First-principles data

BLYP run on Ni3Ag (space group Pm-3m) finished: volume = 13.3 Å³/atom